Crystal  Space group  Case  Method  Remark  Change in the relaxed work of separation per Fe atom (its segregation energy from the crystal to the new surface, negative if it embrittles) [eV]  Relative change in the relaxed work of separation (from the pure crystal's) [%]  Relaxed work of separation (both faces together) [J/m²]
TiN  Fm-3m, cubic  cleavage along a (100) plane doped with Fe at Ti sites, Fe coverage 2.79 nm⁻², i.e. 1 per 4 surface primitive cells, neutral supercell, 2.12 Å interplanar spacing at the cut, both fracture faces terminated by Ti and N  PBEsol on rescaled r2SCAN geometries  not checked against measurements  -0.20  -3.0  2.89